| Compound | Space group | Case | Theory | Remark | Result |
|---|---|---|---|---|---|
| Ta<sub>3</sub>RhCo<sub>4</sub>Ir<sub>4</sub> | P2/m | - | HSE06 | doubtful: the cells may be in different spin or electronic states, so their differences needn't come from the stated change | density of states within about 0.4 eV of the Fermi level 0.303 states/eV per atom |
| Sr<sub>2</sub>Ca<sub>2</sub>Bi<sub>2</sub>Se | I4/mmm | P = 1 GPa | r²SCAN | - | lattice constant a 5.316 Å; lattice constant c 17.36 Å; density 5.094 g/cm³; mean distance to the nearest neighbour 2.972 Å; shortest distance from Sr to its first shell of neighbours 3.078 Å; longest distance from Sr to its first shell of neighbours 3.335 Å |
| LaRuVSi2 | I-4m2 | - | r²SCAN | - | transverse speed of sound in a polycrystal 2.851 km/s; elastic Debye temperature 361.4 K |
| Sr5Bi2OTe | P4/mmm | - | PBEsol | - | mean electron effective mass 0.19 m_e |
| InAl4N4As | I-4 | - | PBEsol | - | lowest optical phonon at the zone centre (negative if imaginary) 148.4 cm⁻¹; mean electronic relative permittivity 6.956; long-wavelength refractive index (mean over directions) 2.638 |
| BaCu<sub>2</sub>Bi<sub>4</sub> | Cmmm | ε<sub>biax</sub> = +1.6% in the (010) plane | rev-vdW-DF2 | - | density of states within about 0.2 eV of the Fermi level 0.543 states/eV per atom; energy relative to the unstrained cell 3.377 meV/atom; mean in-plane stress, positive in tension 1.189 GPa |
| ZrAgF6 | Fm-3m | - | LDA | doubtful: it includes the strain energy of another functional's geometry | formation energy -2.85 eV/atom |
| Zr2V2SiGe | I4mm | - | r²SCAN | - | density 6.415 g/cm³; mean distance to the nearest neighbour 2.634 Å; lattice constant a 3.715 Å; lattice constant c 14.45 Å; mean distance from the Zr site to its first shell of neighbours 2.972 Å |
| Pt<sub>3</sub>Ni<sub>3</sub>GeSi<sub>5</sub> | P4mm | - | PET-OMat-S (machine-learned potential) | - | bulk modulus 159 GPa |
| MgHf<sub>3</sub>Pt<sub>2</sub> | P4/mmm | - | optB88-vdW | - | density of states within about 0.2 eV of the Fermi level 0.809 states/eV per atom |
| Pt<sub>2</sub>Cu<sub>3</sub> | I4/mmm | fixed Au<sub>2</sub>Cu<sub>3</sub> cell | PBEsol | - | density of states within about 0.2 eV of the Fermi level 0.568 states/eV per atom |
| Rb<sub>2</sub>CsNbO<sub>4</sub> | I-42m | [001]–[100] shear strain: +1.5% | r²SCAN | - | calculated smallest direct gap 4.029 eV |
| CoNiCu<sub>4</sub>Al<sub>4</sub> | Cm | P = 1.5 GPa | r²SCAN | - | volume 12.8 Å³/atom |
| Ti<sub>5</sub>NbIr<sub>6</sub> | Immm | - | SevenNet-l3i5 (machine-learned potential) | - | lowest optical phonon at the zone centre (negative if imaginary) 48.12 cm⁻¹ |
| Sc<sub>3</sub>InGa<sub>2</sub>N<sub>6</sub> | Amm2 | - | PBEsol | - | formation energy -1.01 eV/atom |
| Ba<sub>5</sub>As<sub>3</sub> | P6<sub>3</sub>/mcm | - | r²SCAN | - | volume 37.9 Å³/atom |
| ilmenite-type ZnTiO3 | R-3 | +1% uniaxial strain along [0001], other dimensions held | HSE06 | - | mean electron effective mass 2.65 m_e |
| ordered SrHgIn<sub>0.5</sub>Ga<sub>2.5</sub> | C2 | - | GAM | - | density of states within about 0.2 eV of the Fermi level 0.308 states/eV per atom |
| V2FeNi3 | P4/mmm | - | PBEsol | - | density of states within about 0.2 eV of the Fermi level 0.875 states/eV per atom; spin polarisation near the Fermi level -0.11 %; largest spin moment on one atom 2.429 μB; magnetocrystalline anisotropy (positive for an easy axis) 0.024 meV/atom; magnetocrystalline anisotropy per volume (positive for an easy axis) 0.339 MJ/m³; orbital moment of the most magnetic element 0.052 μB |
| NaAu<sub>3</sub>MnTe<sub>4</sub> | P-43m | - | r²SCAN | - | volume 30.2 Å³/atom |
| Os<sub>2</sub>CoGe | F-43m | - | PBEsol | - | formation energy 0.45 eV/atom |
| Cs3KRb2Te6 | No. 44 | - | PBEsol | - | mean electron effective mass 0.31 m_e |
| MoO<sub>3</sub> | Cc | - | r²SCAN | - | median energy of the optical transitions 4.998 eV |
| C<sub>11</sub>H<sub>7</sub>N | P2<sub>1</sub> | P = 6 GPa | HSE06+D3 | - | calculated band gap 3.00 eV |